Formula, Symmetry, System, Theory, Remark, Result
FeB-type titanium monoboride, -, "r²SCAN geometry, b < c < a setting", HSE, -, "product ρλ of resistivity and mean free path (constant mean free path, along a) 19.6 ×10⁻¹⁶ Ω m²; product ρλ of resistivity and mean free path (constant mean free path, along b) 5.92 ×10⁻¹⁶ Ω m²; product ρλ of resistivity and mean free path (constant mean free path, along c) 16.7 ×10⁻¹⁶ Ω m²; product ρλ of resistivity and mean free path (constant mean free path, from the conductivity's mean over directions) 10.7 ×10⁻¹⁶ Ω m²"
cubic SnNi2Li, Fm-3m, -, GGA-PBEsol, not checked against measurements; the lattice has imaginary phonons at 295 K in one or more functionals, product ρλ of resistivity and mean free path (constant mean free path) 7.23 ×10⁻¹⁶ Ω m²
C40 vanadium disilicide, -, crystal structure from r2SCAN, LAK, -, "product ρλ of resistivity and mean free path (constant mean free path, along a) 18.4 ×10⁻¹⁶ Ω m²; product ρλ of resistivity and mean free path (constant mean free path, along c) 17.2 ×10⁻¹⁶ Ω m²; product ρλ of resistivity and mean free path (constant mean free path, from the conductivity's mean over directions) 18.0 ×10⁻¹⁶ Ω m²"
LaPdSn, P-62m, r2SCAN structure, LAK, -, "product ρλ of resistivity and mean free path (constant mean free path, along a) 79.1 ×10⁻¹⁶ Ω m²; product ρλ of resistivity and mean free path (constant mean free path, along c) 26.0 ×10⁻¹⁶ Ω m²; product ρλ of resistivity and mean free path (constant mean free path, from the conductivity's mean over directions) 47.1 ×10⁻¹⁶ Ω m²"
orthorhombic Ni3Hf2Si4, Cmce, "structure optimized with r2SCAN, axes chosen so that b > c > a", r²SCAN, -, "product ρλ of resistivity and mean free path (constant mean free path, along a) 14.3 ×10⁻¹⁶ Ω m²; product ρλ of resistivity and mean free path (constant mean free path, along b) 37.6 ×10⁻¹⁶ Ω m²; product ρλ of resistivity and mean free path (constant mean free path, along c) 19.3 ×10⁻¹⁶ Ω m²; product ρλ of resistivity and mean free path (constant mean free path, from the conductivity's mean over directions) 20.3 ×10⁻¹⁶ Ω m²"
tetragonal Ni2YP2, I4/mmm, crystal structure from r2SCAN, r2SCAN + SOC, -, "product ρλ of resistivity and mean free path (constant mean free path, along a) 17.5 ×10⁻¹⁶ Ω m²; product ρλ of resistivity and mean free path (constant mean free path, along c) 12.9 ×10⁻¹⁶ Ω m²; product ρλ of resistivity and mean free path (constant mean free path, from the conductivity's mean over directions) 15.7 ×10⁻¹⁶ Ω m²"
hexagonal Pb3AlZr5, P63/mcm, crystal structure from r2SCAN, LAK, -, "product ρλ of resistivity and mean free path (constant mean free path, along a) 38.2 ×10⁻¹⁶ Ω m²; product ρλ of resistivity and mean free path (constant mean free path, along c) 12.9 ×10⁻¹⁶ Ω m²; product ρλ of resistivity and mean free path (constant mean free path, from the conductivity's mean over directions) 23.1 ×10⁻¹⁶ Ω m²"
tetragonal Pt5SiSb, P4/mmm, crystal structure from r2SCAN, r²SCAN, -, "product ρλ of resistivity and mean free path (constant mean free path, along a) 20.7 ×10⁻¹⁶ Ω m²; product ρλ of resistivity and mean free path (constant mean free path, along c) 11.7 ×10⁻¹⁶ Ω m²; product ρλ of resistivity and mean free path (constant mean free path, from the conductivity's mean over directions) 16.4 ×10⁻¹⁶ Ω m²"
orthorhombic Sr2LiGe3, Fmmm, "relaxed using the r2SCAN functional, a the shortest axis and c the longest", GGA-PBEsol, -, "product ρλ of resistivity and mean free path (constant mean free path, along a) 40.4 ×10⁻¹⁶ Ω m²; product ρλ of resistivity and mean free path (constant mean free path, along b) 119 ×10⁻¹⁶ Ω m²; product ρλ of resistivity and mean free path (constant mean free path, along c) 87.8 ×10⁻¹⁶ Ω m²; product ρλ of resistivity and mean free path (constant mean free path, from the conductivity's mean over directions) 67.4 ×10⁻¹⁶ Ω m²"
tetragonal Be2Ta3, P4/mbm, -, r2SCAN + SOC, not checked against measurements; the phonons aren't converged, "product ρλ of resistivity and mean free path (constant mean free path, along a) 12.2 ×10⁻¹⁶ Ω m²; product ρλ of resistivity and mean free path (constant mean free path, along c) 6.86 ×10⁻¹⁶ Ω m²; product ρλ of resistivity and mean free path (constant mean free path, averaged over directions) 9.68 ×10⁻¹⁶ Ω m²"
tetragonal Al2BaGe2, I4/mmm, crystal structure from r2SCAN, r2SCAN + SOC, -, "product ρλ of resistivity and mean free path (constant mean free path, along a) 56.2 ×10⁻¹⁶ Ω m²; product ρλ of resistivity and mean free path (constant mean free path, along c) 58.8 ×10⁻¹⁶ Ω m²; product ρλ of resistivity and mean free path (constant mean free path, from the conductivity's mean over directions) 57.1 ×10⁻¹⁶ Ω m²"
orthorhombic ReBiO4, Cmcm, "structure optimized with r2SCAN, axes chosen so that b > c > a", r2SCAN + SOC, -, "product ρλ of resistivity and mean free path (constant mean free path, along a) 13.9 ×10⁻¹⁶ Ω m²; product ρλ of resistivity and mean free path (constant mean free path, along b) 411 ×10⁻¹⁶ Ω m²; product ρλ of resistivity and mean free path (constant mean free path, along c) 22.5 ×10⁻¹⁶ Ω m²; product ρλ of resistivity and mean free path (constant mean free path, from the conductivity's mean over directions) 25.3 ×10⁻¹⁶ Ω m²"
L21 AlScNi2, -, -, HSE, "not checked against measurements; this method has a lower state, which isn't used", product ρλ of resistivity and mean free path (constant mean free path) 8.78 ×10⁻¹⁶ Ω m²
tetragonal GaPt5P, P4/mmm, crystal structure from r2SCAN, GGA-PBEsol, the lattice has imaginary phonons at 295 K in one or more functionals, "product ρλ of resistivity and mean free path (constant mean free path, along a) 41.2 ×10⁻¹⁶ Ω m²; product ρλ of resistivity and mean free path (constant mean free path, along c) 31.5 ×10⁻¹⁶ Ω m²; product ρλ of resistivity and mean free path (constant mean free path, from the conductivity's mean over directions) 37.3 ×10⁻¹⁶ Ω m²"
L21 ZnNi2Ge, -, -, GGA-PBEsol, not checked against measurements, product ρλ of resistivity and mean free path (constant mean free path) 7.15 ×10⁻¹⁶ Ω m²
V, Im-3m, -, GGA-PBEsol, not checked against measurements, product ρλ of resistivity and mean free path (constant mean free path) 3.37 ×10⁻¹⁶ Ω m²